Formula & System & Method & Remark & Cu 2p3/2 core-level binding energy (CLBE, Fermi-level reference, aligned to one measured peak) [eV] & Cu 2p3/2 binding energy shift relative to the substrate peak [eV] \\
\hline
clean Cu(110) & surface Cu atom (bonded to 11 Cu, and to Co of the adsorbate; 1.2 Å below the adsorbate-free surface's top heavy atom) beside the adsorbed product of the step CoCp(CO)2 → Co(C5H5)(CO)* + CO*, coverage 0.93 per nm² & RPBE ΔSCF on r²SCAN+rVV10 geometries & its lab check passed, but had no case like this; the product may have lower forms & 932.70 & -0.11 \\